{"compound": "reaction Cu(acac)2* → Cu(acac)* + acac* on Al-terminated θ-CuAl2(001) precovered with 2.7 CH3CH(CH2)CH3 per nm²", "system": "1.83 nm² cell, acac: acetylacetonate", "method": "rev-vdW-DF2", "remark": "the surface itself rearranges; the layer rearranges into a higher form than its reference, and a lower one may exist; the search may have missed a lower arrangement of the layer", "Cu–O distance in the transition state, breaking bond [Å]": 3.40, "ν_imag of the transition state (magnitude, slab frozen) [1/cm]": 22, "Q_ads^TS (Bader, net) [e]": -3.80}